According to DFT (r2SCAN), Y3MgPd12 (P4/mmm) has a calculated E_g of 0.00 eV.
At the hybrid DFT (HSE06) level, Ba₂AuN (barium gold nitride) (R-3m) shows a calculated E_g of 1.02 eV.
According to hybrid DFT (HSE06), CaBiGaO₄ (calcium bismuth gallium oxide) (Cmcm) has a calculated E_g of 2.76 eV.
According to hybrid DFT (HSE06), C10H8ClN3O4 (P-1) has a calculated E_g of 2.62 eV.
According to hybrid DFT (HSE06), RaReH₉ (radium rhenium hydride) (P6₃/mmc) has a calculated E_g of 5.31 eV.
At the hybrid DFT (HSE06) level, PdZr₂S₄ (palladium zirconium sulfide) (Fd-3m) shows a calculated E_g of 0.00 eV.
At the hybrid DFT (HSE06) level, YScO₂Se (P2₁/m) shows a calculated E_g of 3.25 eV.
At the hybrid DFT (HSE06) level, Ba₂RhPtN (barium rhodium platinum nitride) (P4/mmm) shows a calculated E_g of 0.00 eV.
According to hybrid DFT (HSE06), Rb₂SnSeS₂ (C2/m) has a calculated E_g of 3.02 eV.
According to r2SCAN+rVV10, C₂₀H₁₁ClN₂O₃ (P-1) has a calculated E_g of 0.89 eV.
According to r2SCAN+rVV10, K₂TiTe₂S (C2/c) has a calculated E_g of 0.78 eV.
At the r2SCAN+rVV10 level, BaCd2As2S6 (Cmce) shows a calculated E_g of 1.82 eV.